Computed values

formula	symmetry	case	theory	remark	result	measured
La$_{2}$Si$_{3}$O$_{9}$	P6$_{3}$/m, No. 176	-	DFT-HSE06	-	calculated least direct gap 6.32 eV	-
LuCuS$_{2}$	P3m1, No. 156	(0001)-oriented surface	DFT-r2SCAN	may be polar	surface energy 0.54 J/m2	-
Hf$_{4}$PdCu	P4/mmm, No. 123	-	DFT-r2SCAN	-	density 12.93 g/cm³; energy above competing phases 6 meV/atom; cohesive energy 5.90 eV/atom; states at Fermi level 0.59 per eV per atom	-
Heusler Cu$_{2}$TiIn	-	(331)-oriented surface	DFT-r2SCAN	-	work function 4.59 eV	-
CuCrTiS$_{4}$	Imma, No. 74	-	DFT-r2SCAN	-	largest atomic moment 2.72 μB; magnetisation 0.00 T; size of the spin polarisation at Fermi level 0.00 %; lead of parallel spins over the best other order -13 meV per magnetic atom	-
Ca$_{4}$RuO$_{6}$	R$\bar{3}$c, No. 167	-	DFT-r2SCAN	-	energy of formation -2.69 eV/atom	-
InGaN2	P3m1	-	Boltzmann equation in r2SCAN	-	share of the lattice thermal conductivity that is tunnelling between modes at 300 K by the Boltzmann equation in r2SCAN 0.00 %; ratio of the best direction's lattice thermal conductivity to the worst's at 300 K by the Boltzmann equation in r2SCAN 1.28; lattice thermal conductivity in its worst direction at 300 K by the Boltzmann equation in r2SCAN 64.77 W/(m K); mean width of the phonons, as a share of their frequency, at 300 K by the Boltzmann equation in r2SCAN 0.40 %; mean lattice thermal conductivity at 300 K by the Boltzmann equation in r2SCAN 77.02 W/(m K); mean lattice thermal conductivity in r2SCAN at 300 K in grains of 20 nm 11.2 W/(m K)	-
Bi$_{2}$MgTe$_{4}$	R$\bar{3}$m, No. 166	-	DFT-HSE06	-	calculated band gap 1.18 eV	-
Zr$_{4}$GaC$_{3}$	P6$_{3}$/mmc, No. 194	(10$\bar{1}$2)-oriented surface	DFT-r2SCAN	-	surface energy 2.26 J/m2	-
Cr3RhN	Pm-3m	-	r2SCAN, for the best-conducting or the mean polarisation	above a zero of ε1 at 1.04 eV that is too damped to count	energy of the lowest plasmon for the best-conducting or the mean polarisation 11.23 eV	-
Li$_{2}$Cr$_{2}$O$_{7}$	C2/c, No. 15	-	DFT-r2SCAN	-	density 2.68 g/cm³; energy above competing phases -7 meV/atom; cohesive energy 4.71 eV/atom	-
Fe$_{7}$Ni$_{3}$	C2/m, No. 12	-	r2SCAN+DMFT at 600 K with a fixed double counting, paramagnetic, with an assumed rate for phonons	-	resistivity at 600 K by DMFT 77 μΩ cm; Seebeck coefficient at 600 K by DMFT 1.3 μV/K	-
MnPt2Se6	P-31m	-	DFT-r2SCAN	-	net moment 0.00 μB/atom	-
zincblende ZnTe	-	-	strained cells' levels (r2SCAN, without spin-orbit coupling)	-	electrons' deformation potential 7.5 eV	-
Ga2TeS2	I41md	-	DFT-HSE06	-	calculated least direct gap 3.12 eV	-
Si$_{2}$(CN$_{2}$)N$_{2}$	Pba2, No. 32	(111)-oriented surface	r2SCAN+rVV10	may be polar	surface energy 1.88 J/m2	-
Th5Cu6	Cmmm	(131) surface	DFT-r2SCAN	-	work function 3.43 eV	-
Li$_{2}$MgIn	Fm$\bar{3}$m, No. 225	-	DFT-r2SCAN	-	volume 18.6 Å³/atom	-
Zr$_{3}$BiN	Cmcm, No. 63	-	DFT-r2SCAN	-	density 8.69 g/cm³; energy above competing phases 18 meV/atom; cohesive energy 5.84 eV/atom; states at Fermi level 0.54 per eV per atom	-
ordered AgIn$_{0.5}$Al$_{0.5}$Te$_{2}$	I$\bar{4}$, No. 82	-	Boltzmann equation in r2SCAN+rVV10	-	ratio of the best direction's lattice thermal conductivity to the worst's at 300 K by the Boltzmann equation in r2SCAN 1.08; lattice thermal conductivity in its worst direction at 300 K by the Boltzmann equation in r2SCAN 1.38 W/(m K); mean width of the phonons, as a share of their frequency, in r2SCAN with dispersion forces at 300 K 3.8 %; mean lattice thermal conductivity at 300 K by the Boltzmann equation in r2SCAN 1.45 W/(m K)	-
TiIr3Al2	P-3m1	(10-13) surface	DFT-r2SCAN	-	surface energy 1.75 J/m2	-
ordered Cd$_{0.5}$Zn$_{0.5}$SiP$_{2}$	I$\bar{4}$, No. 82	-	DFT-r2SCAN	-	shear modulus 50 GPa; Young's modulus 126 GPa	-
Sc$_{3}$Ge$_{4}$	Cmcm, No. 63	-	DFT-PBEsol	-	density 5.46 g/cm³; energy above competing phases 22 meV/atom; states at Fermi level 0.33 per eV per atom	-
Hf2TiN	Immm	-	Eliashberg theory (on r2SCAN's linear response, with PBEsol's spin-orbit correction)	-	Sommerfeld coefficient γ in r2SCAN, with any correction for spin-orbit coupling 5.69 mJ/(mol K²); superconducting temperature by anisotropic Eliashberg theory in r2SCAN, with any correction for spin-orbit coupling 0.0 K; electron-phonon coupling λ 0.32; superconducting temperature by isotropic Eliashberg theory 0.0 K; product of λ and the phonons' mean square energy in r2SCAN, with any correction for spin-orbit coupling 271 meV²; logarithmic mean energy of the phonons that couple in r2SCAN, with any correction for spin-orbit coupling 19.3 meV	-
Ba3Ga4O9	P-1	-	DFT-HSE06	-	calculated least direct gap 4.76 eV; density 5.15 g/cm³; energy above competing phases -30 meV/atom	-
CuGaAl4Se8	P-42m	-	DFT-r2SCAN	-	energy of formation -0.87 eV/atom	-
YAu$_{2}$Zn$_{3}$	P6/mmm, No. 191	element: Zn	r2SCAN, harmonic	-	lowest optical phonon at Γ (negative if imaginary) by r2SCAN 36 cm⁻¹; highest phonon at Γ without the LO shift by r2SCAN 233 cm⁻¹; lowest phonon among the waves that double the cell (negative if imaginary) by r2SCAN 42 cm⁻¹; most imaginary phonon (negative, or 0 if there is none) by r2SCAN 0 cm⁻¹; top of the phonon spectrum by r2SCAN 246 cm⁻¹; mean phonon frequency by r2SCAN 116 cm⁻¹	-
Ba$_{3}$ZnO$_{4}$	R$\bar{3}$c, No. 167	-	DFT-r2SCAN	-	energy of formation -2.50 eV/atom	-
shandite-type Rh$_{3}$In$_{2}$S$_{2}$	-	-	r2SCAN, from the Fermi surface	-	mean plasma frequency 3.06 eV	-
BiInS	C2/m	-	vdW-DF-cx	-	net moment 0.00 μB/atom	-
Ca3Ga3Sn2O12	Ia-3d	-	DFT-r2SCAN	-	density 5.05 g/cm³; energy above competing phases 16 meV/atom; cohesive energy 5.13 eV/atom; states at Fermi level 0.55 per eV per atom	-
BaAg$_{2}$SnS$_{4}$	I222, No. 23	-	DFT-HSE06	-	calculated band gap 1.32 eV	band gap = 1.88 eV (orthorhombic, single crystal)